{"formula": "Pca2_1 HfO2 (101) slab in vacuum (12 cation layers)", "case": "polar along c, 1×2 lateral cell, O²⁻ excess on the positive face and equal deficit on the negative face, each 1 per 73 Å²", "xc": "r²SCAN on r²SCAN+rVV10 geometries", "remark": "not checked against measurements; the bare film is only metastable", "energy change from the bare film (per pair of charges put on the faces, negative if favorable) [eV]": -2.944}
{"formula": "unsupported (110) nanosheet comprising 6 cationic layers of t-Hf0.5Zr0.5O2 (P42/nmc)", "case": "orientation given in the axes of a 3.6 × 3.6 × 5.2 Å cell, Hf planes alternating with Zr planes, 3 H2O per surface, in-plane cell area 26 Å²", "xc": "r²SCAN+rVV10", "remark": "this method missed its lab check; the bare film is only metastable", "energy change from the bare film (per H2O taken up, negative if favorable) [eV]": -1.539}
{"formula": "a free-standing (100) film of 6 cation layers cut from cubic (Fm-3m) ZrO2", "case": "with 2 H2O taken up on each face per 26 Å² cell", "xc": "r²SCAN+rVV10", "remark": "this method missed its lab check; the film left that phase as it relaxed, and what it became depends on the search; the bare film was held to its symmetry", "energy change from the bare film (per H2O taken up, negative if favorable) [eV]": -2.510}